Simulation summary

Task: estimate the HSE06 on r2SCAN geometries result for an In atom (with a share of the trapped electrons; neighbours O at 2.11, 2.15, 2.26 and 2.31 Å; nearest metal In at 2.86 Å; 4.88 Å from the defect) at interstitial H (charge -1; as a hydroxyl; nearest metals Zn at 2.2 Å, Zn at 2.2 Å, Zn at 2.6 Å, In at 2.7 Å and In at 2.9 Å) in amorphous In-Zn oxide (In:Zn = 1:2) (remark: such values missed their lab check, which had only other elements; a learned potential made the glass; it may ionize in a larger cell; metals trap two of the electrons, and in HSE06 such forms are almost never as stable as charge +1; the sign means little, as η is near 1).
Answer: quadrupole coupling C_Q of ¹¹⁵In -197 MHz and field-gradient asymmetry η 0.94

Q: What does LAK on r2SCAN geometries give for an In atom (bonded to 5 O; 2.72 Å from the defect) at interstitial H (charge +1; as a hydroxyl; nearest metals Zn at 2.6 Å, In at 2.6 Å, In at 2.7 Å, Zn at 2.9 Å and Ga at 3.2 Å) in a-InGaZnO4 cooled at a rate of 270 × 10¹² K/s (remark: such values missed their lab check, which had only other elements; a learned potential made the glass; includes a lasting rearrangement of the glass)?
A: The quadrupole coupling C_Q of ¹¹⁵In is 208 MHz.

Task: estimate the r²SCAN result for an In atom (bonded to 5 O; 3.14 Å from the defect) at an O vacancy holding two H (charge 0; as two H on metals; the missing O was bonded to 2 In and 1 Ga; nearest metals Ga at 1.8 Å, In at 2.1 Å, In at 2.5 Å, Ga at 3.0 Å and Zn at 3.0 Å) in non-crystalline In–Ga–Zn oxide with [In]:[Ga]:[Zn] = 2:3:1 (remark: such values missed their lab check, which had only other elements; a learned potential made the glass).
Answer: quadrupole coupling C_Q of ¹¹⁵In -224 MHz and field-gradient asymmetry η 0.81

Task: estimate the LAK on r2SCAN geometries result for an In atom (bonded to 5 O at 2.09 to 2.17 Å) in indium gallium oxide (amorphous, 3 In per 1 Ga) (pristine structure from quench run 7) (remark: such values missed their lab check, which had only other elements; a learned potential made the glass).
Answer: quadrupole coupling C_Q of ¹¹⁵In 182 MHz

Q: What does HSE06 on r2SCAN geometries give for an In atom (bonded to 5 O; 2.68 Å from the defect) at an O vacancy (charge +2; the missing O was bonded to 1 In, 1 Ga and 2 Zn; nearest metals Ga at 2.0 Å, Zn at 2.1 Å, Zn at 2.5 Å, In at 2.7 Å and Ga at 3.5 Å) in non-crystalline In–Ga–Zn oxide with [In]:[Ga]:[Zn] = 1:3:2 (remark: such values missed their lab check, which had only other elements; a learned potential made the glass; includes a lasting rearrangement of the glass)?
A: The quadrupole coupling C_Q of ¹¹⁵In is -363 MHz.

Q: What does LAK on r2SCAN geometries give for an In atom (bonded to 6 O; 3.97 Å from the defect) at an O vacancy (charge 0; the missing O was bonded to 2 In, 1 Ga and 1 Zn; nearest metals Zn at 1.5 Å, Ga at 1.7 Å, In at 2.2 Å, In at 2.7 Å and In at 3.2 Å) in non-crystalline In–Ga–Zn oxide with [In]:[Ga]:[Zn] = 3:2:1 (remark: such values missed their lab check, which had only other elements; a learned potential made the glass)?
A: The quadrupole coupling C_Q of ¹¹⁵In is -160 MHz.

Q: What does LAK on r2SCAN geometries give for an In atom (bonded to 6 O at 2.12 to 2.30 Å) in indium zinc oxide (amorphous, 2 In per 1 Zn) (pristine structure from quench run 3) (remark: such values missed their lab check, which had only other elements; a learned potential made the glass; the sign means little, as η is near 1)?
A: The quadrupole coupling C_Q of ¹¹⁵In is 155 MHz.

Task: estimate the r²SCAN result for an In atom (bonded to 5 O; 3.27 Å from the defect) at an O vacancy holding one H (charge +1; as H on metal; the missing O was bonded to 1 In and 2 Ga; nearest metals Ga at 1.8 Å, In at 2.3 Å, Zn at 2.8 Å, Zn at 2.8 Å and Zn at 3.1 Å) in amorphous In-Ga-Zn oxide (In:Ga:Zn = 1:2:1) (remark: such values missed their lab check, which had only other elements; a learned potential made the glass).
Answer: quadrupole coupling C_Q of ¹¹⁵In -277 MHz and field-gradient asymmetry η 0.86

Task: estimate the r²SCAN result for an In atom (bonded to 4 O and 1 H; to 6 O without the defect; 2.18 Å from the defect) at an O vacancy with one H 4.0 Å away (charge -1; as H on metal; the missing O was bonded to 4 In; the metals nearest to the vacant site are In at 1.7 Å, In at 1.9 Å, In at 2.0 Å, Zn at 3.7 Å and Ga at 3.8 Å) in non-crystalline In–Ga–Zn oxide with [In]:[Ga]:[Zn] = 4:1:1 (remark: such values missed their lab check, which had only other elements; a learned potential made the glass; metals trap two of the electrons, and in HSE06 such forms are almost never as stable as charge +1).
Answer: quadrupole coupling C_Q of ¹¹⁵In -259 MHz and field-gradient asymmetry η 0.28

Task: estimate the LAK on r2SCAN geometries result for an In atom (bonded to 6 O; 3.52 Å from the defect) at an O vacancy (charge 0; the missing O was bonded to 1 In and 2 Ga; nearest metals Ga at 1.5 Å, In at 2.1 Å, Ga at 2.1 Å, In at 3.0 Å and In at 3.5 Å) in indium gallium oxide (amorphous, 2 In per 1 Ga) (remark: such values missed their lab check, which had only other elements; a learned potential made the glass).
Answer: quadrupole coupling C_Q of ¹¹⁵In 173 MHz

Q: What does LAK on r2SCAN geometries give for an In atom (with a share of the trapped electrons; neighbours O at 2.18, 2.25, 2.26, 2.36 and 2.43 Å; nearest metal Zn at 2.84 Å; 1.83 Å from the defect) at an O vacancy (charge 0; the missing O was bonded to 1 In and 2 Zn; nearest metals Zn at 1.7 Å, Zn at 1.8 Å, In at 1.8 Å, In at 3.2 Å and Ga at 3.5 Å) in amorphous In-Ga-Zn oxide (In:Ga:Zn = 3:1:2) (remark: such values missed their lab check, which had only other elements; a learned potential made the glass)?
A: The quadrupole coupling C_Q of ¹¹⁵In is -290 MHz and the field-gradient asymmetry η is 0.07.

Q: What does LAK on r2SCAN geometries give for an In atom (bonded to 6 O at 2.15 to 2.28 Å) in non-crystalline In–Ga–Zn oxide with [In]:[Ga]:[Zn] = 3:1:1 (pristine structure from quench run 5) (remark: such values missed their lab check, which had only other elements; a learned potential made the glass)?
A: The quadrupole coupling C_Q of ¹¹⁵In is -121 MHz.

Q: What does r²SCAN give for an In atom (bonded to 6 O; 3.99 Å from the defect) at an O vacancy holding one H (charge -1; as H on metal; the missing O was bonded to 4 In; nearest metals In at 1.9 Å, In at 2.0 Å, In at 2.3 Å, In at 2.9 Å and Zn at 3.7 Å) in indium zinc oxide (amorphous, 5 In per 1 Zn) (remark: such values missed their lab check, which had only other elements; a learned potential made the glass; it may ionize in a larger cell; metals trap two of the electrons, and in HSE06 such forms are almost never as stable as charge +1)?
A: The quadrupole coupling C_Q of ¹¹⁵In is 111 MHz and the field-gradient asymmetry η is 0.44.

Task: estimate the r2SCAN with semicore states result for an In atom (bonded to 7 O at 2.18 to 2.57 Å) in non-crystalline In–Ga–Zn oxide with [In]:[Ga]:[Zn] = 5:1:3 (pristine structure from quench run 5) (remark: such values missed their lab check, which had only other elements; a learned potential made the glass; the sign means little, as η is near 1).
Answer: quadrupole coupling C_Q of ¹¹⁵In 150 MHz

Task: estimate the LAK on r2SCAN geometries result for an In atom (bonded to 5 O and 1 H; to 6 O without the defect; 1.96 Å from the defect) at an O vacancy holding two H (charge 0; as two H on metals; the missing O was bonded to 3 In and 1 Zn; nearest metals In at 2.0 Å, In at 2.1 Å, Zn at 2.5 Å, In at 2.6 Å and Zn at 3.2 Å) in amorphous In-Ga-Zn oxide (In:Ga:Zn = 2:1:3) (remark: such values missed their lab check, which had only other elements; a learned potential made the glass).
Answer: quadrupole coupling C_Q of ¹¹⁵In 100 MHz

Q: What does HSE06 on r2SCAN geometries give for an In atom (neighbours O at 2.00, 2.06, 2.14, 2.19 and 2.33 Å; nearest metal Zn at 2.84 Å; 2.23 Å from the defect) at an O vacancy (charge +2; the missing O was bonded to 2 In and 1 Ga; nearest metals Ga at 2.0 Å, In at 2.2 Å, In at 2.5 Å, Ga at 3.3 Å and Zn at 3.6 Å) in non-crystalline In–Ga–Zn oxide with [In]:[Ga]:[Zn] = 2:1:2 (remark: such values missed their lab check, which had only other elements; a learned potential made the glass; includes a lasting rearrangement of the glass)?
A: The quadrupole coupling C_Q of ¹¹⁵In is -377 MHz and the field-gradient asymmetry η is 0.27.